{"compound": "Pd5RhBa8", "space_group": "I-4, No. 82", "system": "neutral palladium monovacancy, site 8g at 0.12 0.25 0.62, Pd-rich", "method": "DFT (r2SCAN)", "unrelaxed formation energy [eV]": 1.01, "change of net moment [μB]": 0.0}
{"compound": "GaSr2BaO4F", "space_group": "I4/mcm, No. 140", "system": "neutral fluorine monovacancy, F-rich", "method": "DFT (r2SCAN)", "unrelaxed formation energy [eV]": 6.90, "change of net moment [μB]": 1}
{"compound": "Pt5InP", "space_group": "P4/mmm", "system": "neutral P vacancy, P-rich", "method": "DFT (r2SCAN)", "unrelaxed formation energy [eV]": 3.30, "change of net moment [μB]": 0.0}
{"compound": "CuAsSe", "space_group": "Pbcn, No. 60", "system": "neutral arsenic monovacancy, site 8d at 0.02 0.35 0.85, As-rich", "method": "DFT (r2SCAN)", "remark": "ends as Cu on As's site beside a vacancy of Cu", "unrelaxed formation energy [eV]": 1.46}
{"compound": "La3Ge6N11", "space_group": "P4bm", "system": "neutral N vacancy, site 2b at 0.5 0 0.11, N-rich", "method": "DFT (r2SCAN)", "unrelaxed formation energy [eV]": 1.84, "change of net moment [μB]": 1}
{"compound": "ordered LiTa0.5Nb0.5O3", "space_group": "P4mm, No. 99", "system": "neutral oxygen monovacancy, site 1a at 0 0 0.71, O-rich", "method": "DFT (r2SCAN)", "remark": "Another defect let the crystal relax to a form that is 6 meV per atom lower, so the crystal is unstable at 0 K, and these numbers are for the undistorted form", "unrelaxed formation energy [eV]": 6.49}
{"compound": "Al4CdP4Se", "space_group": "R3m, No. 160", "system": "neutral aluminum monovacancy, site 3a at 0 0 0.59, Al-rich", "method": "DFT (r2SCAN)", "remark": "ends as Se on Al's site beside a vacancy of Se", "unrelaxed formation energy [eV]": 5.45, "change of net moment [μB]": 1}
{"compound": "β-YF3", "system": "neutral fluorine monovacancy, site 8d at 0.17 0.56 0.88, F-rich", "method": "DFT (r2SCAN)", "unrelaxed formation energy [eV]": 6.86, "change of net moment [μB]": 1}
{"compound": "Sr2P2Se6", "space_group": "P21/c, No. 14", "system": "neutral selenium monovacancy, site 4e at 0.37 0.0 0.77, Se-rich", "method": "r2SCAN+rVV10", "unrelaxed formation energy [eV]": 1.48, "change of net moment [μB]": 0.0}
{"compound": "Sc5Hf3N8", "space_group": "R-3m", "system": "neutral Hf vacancy, Hf-rich", "method": "DFT (r2SCAN)", "unrelaxed formation energy [eV]": 5.81, "change of net moment [μB]": 0.0}
{"compound": "CaCuP2O7", "space_group": "P21/c", "system": "neutral Ca vacancy, Ca-rich", "method": "DFT (r2SCAN)", "unrelaxed formation energy [eV]": 11.67, "change of net moment [μB]": 0.1}
{"compound": "ordered Zr0.25Ti0.75N", "space_group": "Pm-3m, No. 221", "system": "neutral zirconium monovacancy, Zr-rich", "method": "DFT (r2SCAN)", "unrelaxed formation energy [eV]": 4.57, "change of net moment [μB]": 0.0}
{"compound": "parsonsite (Pb2UO10P2)", "system": "neutral oxygen monovacancy, site 2i at 0.36 0.36 0.89, O-rich", "method": "DFT (r2SCAN)", "unrelaxed formation energy [eV]": 4.09, "change of net moment [μB]": 2}
{"compound": "FeB-type ZrGe", "system": "neutral germanium monovacancy, Ge-rich", "method": "DFT (r2SCAN)", "unrelaxed formation energy [eV]": 2.70, "change of net moment [μB]": 0.0}
{"compound": "CuNiBa2P2", "space_group": "P-6m2, No. 187", "system": "neutral phosphorus monovacancy, site 1d at 1/3 2/3 0.5, P-rich", "method": "DFT (r2SCAN)", "unrelaxed formation energy [eV]": 3.74, "change of net moment [μB]": 0.0}
{"compound": "Ga2InAs3", "space_group": "Cc, No. 9", "system": "neutral indium monovacancy, In-rich", "method": "r2SCAN+rVV10", "unrelaxed formation energy [eV]": 4.21}
{"compound": "Al12CaO19", "space_group": "P63/mmc, No. 194", "system": "neutral aluminum monovacancy, site 12k at 0.17 0.34 0.11, Al-rich", "method": "DFT (r2SCAN)", "unrelaxed formation energy [eV]": 13.41}
{"compound": "Al3Zr3N", "space_group": "Fd-3m, No. 227", "system": "neutral zirconium monovacancy, Zr-rich", "method": "DFT (r2SCAN)", "unrelaxed formation energy [eV]": 4.15, "change of net moment [μB]": 0.0}
{"compound": "Ni20Mg3B6", "space_group": "Fm-3m, No. 225", "system": "neutral boron monovacancy, B-rich", "method": "DFT (r2SCAN)", "unrelaxed formation energy [eV]": 2.64}
{"compound": "MgCaSrAs2", "space_group": "Cmc21, No. 36", "system": "neutral strontium monovacancy, Sr-rich", "method": "r2SCAN+rVV10", "unrelaxed formation energy [eV]": 5.27, "change of net moment [μB]": 0.0}
{"compound": "Pb3CuHf5", "space_group": "P63/mcm, No. 193", "system": "neutral copper monovacancy, Cu-rich", "method": "DFT (r2SCAN)", "unrelaxed formation energy [eV]": 0.88, "change of net moment [μB]": 0.0}
{"compound": "Pd2Ta", "space_group": "Immm, No. 71", "system": "neutral tantalum monovacancy, Ta-rich", "method": "DFT (r2SCAN)", "unrelaxed formation energy [eV]": 3.01, "change of net moment [μB]": 0.0}
{"compound": "ZnMgCaF6", "space_group": "P-31c, No. 163", "system": "neutral magnesium monovacancy, Mg-rich", "method": "DFT (r2SCAN)", "unrelaxed formation energy [eV]": 13.69, "change of net moment [μB]": 2}
{"compound": "InBi", "space_group": "P4/nmm", "system": "neutral Bi vacancy, Bi-rich", "method": "r2SCAN+rVV10", "unrelaxed formation energy [eV]": 1.31}
{"compound": "Ru3TiO8", "space_group": "Immm, No. 71", "system": "neutral oxygen monovacancy, site 4g at 0 0.31 0, O-rich", "method": "DFT (r2SCAN)", "unrelaxed formation energy [eV]": 4.09, "change of net moment [μB]": 0.3}
{"compound": "antiperovskite La3AlN", "space_group": "Pm-3m", "system": "neutral La vacancy, La-rich", "method": "r2SCAN+rVV10", "unrelaxed formation energy [eV]": 3.40}
{"compound": "Sn5Sr3S12", "space_group": "Ia-3d, No. 230", "system": "neutral tin monovacancy, site 16a at 0 0 0, Sn-rich", "method": "r2SCAN+rVV10", "unrelaxed formation energy [eV]": 3.13, "change of net moment [μB]": 0.0}
{"compound": "Ru2Gd5O12", "space_group": "C2/m, No. 12", "system": "neutral gadolinium monovacancy, site 4i at 0.31 0 0.67, Gd-rich", "method": "DFT (r2SCAN)", "unrelaxed formation energy [eV]": 14.25, "change of net moment [μB]": 6}
{"compound": "Cr3Si-type Nb3Si", "system": "neutral niobium monovacancy, Nb-rich", "method": "DFT (r2SCAN)", "unrelaxed formation energy [eV]": 2.35, "change of net moment [μB]": 0.0}
{"compound": "high-temperature Ir2LaSi2", "system": "neutral silicon monovacancy, site 2b at 0.75 0.25 0.5, Si-rich", "method": "DFT (r2SCAN)", "unrelaxed formation energy [eV]": 2.37, "change of net moment [μB]": 0.0}
{"compound": "zircon (ZrSiO4)", "system": "neutral oxygen monovacancy, O-rich", "method": "DFT (r2SCAN)", "unrelaxed formation energy [eV]": 6.43, "change of net moment [μB]": 0.0}
{"compound": "ordered InAs0.875P0.125", "space_group": "F-43m, No. 216", "system": "neutral arsenic monovacancy, site 4a at 0 0 0, As-rich", "method": "r2SCAN+rVV10", "unrelaxed formation energy [eV]": 2.71, "change of net moment [μB]": 0.9}